Simulation summary

At the LDA (VWN) level, TaNb2Au6 (R-3m) (under 6 GPa) shows a density of states within about 0.2 eV of the Fermi level of 0.291 states/eV per atom.
According to r2SCAN+SOC, HfV3P2 (I4mm) (ε_biax = -0.75% in the (110) plane) has a density of states within about 0.2 eV of the Fermi level of 0.705 states/eV per atom, an energy relative to the unstrained cell of 2.312 meV/atom and a mean in-plane stress, positive in tension of -3.637 GPa.
At the r2SCAN meta-GGA level, Ti2SiC (P4/mmm) (+1% [100] uniaxial strain, lateral dimensions fixed) shows a density of states within about 0.2 eV of the Fermi level of 0.162 states/eV per atom, a mean Fermi velocity of 3.924 10⁵ m/s, an energy relative to the unstrained cell of 1.225 meV/atom and a uniaxial stress, positive in tension of 2.903 GPa.
At the HSE06 hybrid DFT level, TaPd2 (Immm) (uniaxial strain ∥ [001]: -1.5%) shows a density of states within about 0.2 eV of the Fermi level of 0.455 states/eV per atom, a mean Fermi velocity of 6.168 10⁵ m/s, an energy relative to the unstrained cell of 3.011 meV/atom and a uniaxial stress, positive in tension of -4.040 GPa.
At the HSE06 hybrid DFT level, TaV2N (C2/m) shows a density of states within about 0.2 eV of the Fermi level of 0.341 states/eV per atom and a mean Fermi velocity of 4.129 10⁵ m/s.
At the DFT (PBEsol) level, Zr2AlSi2 (Immm) shows a density of states within about 0.2 eV of the Fermi level of 0.436 states/eV per atom, a shear modulus (Hill average) of 84.96 GPa, a Young's modulus (Hill average) of 212.2 GPa, a Drude plasma energy (mean over directions) of 4.182 eV, a resistivity times mean free path, ρλ (mean over directions) of 15.84 10⁻¹⁶ Ω m² and a Poisson's ratio (Hill average) of 0.249.
According to WC, HfV2N (P4/nmm) (at the lattice parameters of HfTa2N) (remark: doubtful) has a density of states within about 0.2 eV of the Fermi level of 0.955 states/eV per atom, a spin polarisation near the Fermi level of 11.77 % and a largest spin moment on one atom of 1.403 μB.
At the DFT-LDA level, TiIrRhCu (Pmmm) shows a density of states within about 0.2 eV of the Fermi level of 0.837 states/eV per atom and a mean Fermi velocity of 2.971 10⁵ m/s.
According to HSE06 hybrid DFT, LiCaRuGa3 (R3m) (ε_biax = -1.5% in the (0001) plane) has a density of states within about 0.2 eV of the Fermi level of 0.439 states/eV per atom, an energy relative to the unstrained cell of 3.600 meV/atom and a mean in-plane stress, positive in tension of -2.312 GPa.
According to HSE06 hybrid DFT, SrScZn4 (Pmmm) has a density of states within about 0.2 eV of the Fermi level of 0.484 states/eV per atom, a shear modulus (Hill average) of 26.64 GPa, a Young's modulus (Hill average) of 67.13 GPa, a Poisson's ratio (Hill average) of 0.260, a longitudinal speed of sound in a polycrystal of 3.958 km/s and a transverse speed of sound in a polycrystal of 2.253 km/s.
According to TPSS, MoPdNi2Ge2 (P4mm) (uniaxial strain ∥ [001]: -0.5%) has a density of states within about 0.2 eV of the Fermi level of 0.835 states/eV per atom.
At the DFT-LDA level, MnTe2 (P-3m1) (at the lattice parameters of VTe2) shows a density of states within about 0.2 eV of the Fermi level of 0.661 states/eV per atom, a mean Fermi velocity of 3.578 10⁵ m/s, a spin polarisation near the Fermi level of -36.90 % and a largest spin moment on one atom of 2.170 μB. When unstrained MnTe2 (cubic, Pa-3) is measured, the ordered moment is 5 μB (for Mn, 4.2 K).
At the HSE06 hybrid DFT level, CoNiCuAl2 (P3m1) shows a density of states within about 0.2 eV of the Fermi level of 0.372 states/eV per atom, a shear modulus (Hill average) of 54.83 GPa, a Young's modulus (Hill average) of 145.9 GPa, an elastic constant C11 of 230.6 GPa, an elastic constant C12 of 118.0 GPa and an elastic constant C13 of 78.75 GPa.
At the DFT (PBEsol) level, YZrPSe (R3m) shows a density of states within about 0.2 eV of the Fermi level of 0.305 states/eV per atom, a mean Fermi velocity of 3.382 10⁵ m/s, a shear modulus (Hill average) of 57.28 GPa, a Young's modulus (Hill average) of 145.3 GPa, an elastic constant C11 of 159.6 GPa and an elastic constant C12 of 63.63 GPa.
According to rVV10+SOC, Cd2Fe3Si (R-3m) has a density of states within about 0.2 eV of the Fermi level of 0.794 states/eV per atom, a largest spin moment on one atom of 2.051 μB and a largest orbital moment on one atom, in size of 0.066 μB.
At the DFT (PBEsol) level, La3AlC (Pm-3m) (on the lattice of La3AlO) shows a density of states within about 0.2 eV of the Fermi level of 0.789 states/eV per atom.
According to rev-vdW-DF2, IrAg2CuAl4 (P3m1) (+1.6% [11-20] uniaxial strain, lateral dimensions fixed) has a density of states within about 0.2 eV of the Fermi level of 0.239 states/eV per atom.
According to HSE06 hybrid DFT, Au3InSb2 (I4/mmm) has a density of states within about 0.2 eV of the Fermi level of 0.311 states/eV per atom.
According to DFT-LDA, AuSnBi (F-43m) (remark: doubtful) has a density of states within about 0.2 eV of the Fermi level of 0.400 states/eV per atom.
At the vdW-DF-cx level, CaPdGe (P6_3/mmc) shows a density of states within about 0.2 eV of the Fermi level of 0.531 states/eV per atom.
At the MGGAC level, YPd2Al3 (P6/mmm) (at the lattice parameters of YCu2Al3) shows a density of states within about 0.2 eV of the Fermi level of 0.382 states/eV per atom.
At the HSE06 hybrid DFT level, Ba2CuZnSn2 (P-6m2) shows a density of states within about 0.2 eV of the Fermi level of 0.308 states/eV per atom.
According to SG4, LaPt3 (Pm-3m) (at the lattice parameters of LaSn3) has a density of states within about 0.2 eV of the Fermi level of 0.936 states/eV per atom.
At the r2SCAN+rVV10 level, Ni2Cu2Al (I4/mmm) (ε_biax = +1% in the (001) plane) shows a density of states within about 0.2 eV of the Fermi level of 0.432 states/eV per atom, an energy relative to the unstrained cell of 0.756 meV/atom and a mean in-plane stress, positive in tension of 1.067 GPa.